rev-vdW-DF2 run on adsorbate-free (0001) surface of the α polymorph of Al₂O₃, band of the symmetric Si-C stretch of CH3 bonded to Si (one mode per cell) at the reacting site after the step SiMe2(NMe2)2 → SiMe2(NMe2)* + NMe2*, 1.4 nm² per periodic cell (remark: such values missed their lab check in r2SCAN+rVV10; other bonds also changed, which the equation doesn't show; the product may have lower forms) finished: harmonic wavenumber = 687 cm-1
r2SCAN+rVV10 run on (101) surface of α-cristobalite SiO₂ with 4.9 Q³ silanols/nm², gain peak (mostly the antisymmetric Si-O stretch of O bonded to two Si) in the infrared difference spectrum (after less before, reacting groups only, field normal to the surface, 20 cm-1 line width) of the step O-H* + SiMe3(NEt2) → O-SiMe2(NEt2)* + CH4, 1.6 nm² per periodic cell (remark: such values missed their lab check in r2SCAN+rVV10; the product may have lower forms) finished: harmonic wavenumber = 1111 cm-1
r2SCAN+rVV10 run on amorphous InGaZnO4 with 6.9 OH per nm², band of the O-H stretch of OH bonded to In and Zr (mixed with the O-H stretch of OH bonded to Ga; one mode per cell) at the reacting site after the step O-ZrCl3* + H2O → O-ZrCl2(OH)* + HCl (earlier: ZrCl4 binds at O-H and loses Cl as HCl), 1.2 nm² cell (remark: such values missed their lab check in r2SCAN+rVV10; one small patch, and a learned potential made the glass; other bonds also changed, which the equation doesn't show; the product may have lower forms) finished: harmonic wavenumber = 3812 cm-1, anharmonic wavenumber (Morse estimate) = 3625 cm-1, harmonic wavenumber with D in place of H = 2776 cm-1
rev-vdW-DF2 run on hydroxylated m-HfO₂(1̄11) with 2.3 terminal and 2.3 bridging OH groups per nm², band of the bend of CH bonded to two C (mixed with the C-C stretch of CH bonded to two C; the 2nd highest in wavenumber of 9 such; one mode per cell) at the reacting site after the step OH* + aniline → NHPh* + H2O, 1.3 nm² per periodic cell (remark: such values missed their lab check in r2SCAN+rVV10; the product may have lower forms) finished: harmonic wavenumber = 1435 cm-1
rev-vdW-DF2 run on Si(100)-(2×1), with one H on each dimer atom, band of the antisymmetric C-H stretch of CH3 bonded to O (6 modes per cell) at the reacting site after the step Si-H* + Hf(OMe)4 → Si-Hf(OMe)3* + MeOH, 1.2 nm² cell (remark: the product may have lower forms) finished: harmonic wavenumber (intensity-weighted mean) = 2973 cm-1
DFT (r2SCAN) run on gallium nitride, B–N complex (B_Ga–Nᵢ), charge 0, Cs symmetry, local vibrational mode: the 7th highest of 10, in a phonon gap (remark: its lab check passed, but had no case like this) finished: harmonic wavenumber = 470 cm-1, harmonic wavenumber (¹⁵N in place of ¹⁴N at the defect's N) = 466 cm-1, harmonic wavenumber (¹⁰B in place of ¹¹B at the defect's B) = 472 cm-1
r2SCAN+rVV10 run on a-Si₃N₄ with NH₂ and NH surface densities of 4.3 and 4.3 nm⁻², band of the N-H stretch of weakly hydrogen-bonded NH bonded to two Si (one mode per cell) at the reacting site after the step N-H* + Hf(NMe2)4 → N-Hf(NMe2)3* + HNMe2, 1.2 nm² per periodic cell (remark: such values missed their lab check in r2SCAN+rVV10; one small patch, and a learned potential made the glass; the product may have lower forms) finished: harmonic wavenumber = 3592 cm-1, harmonic wavenumber with D in place of H = 2628 cm-1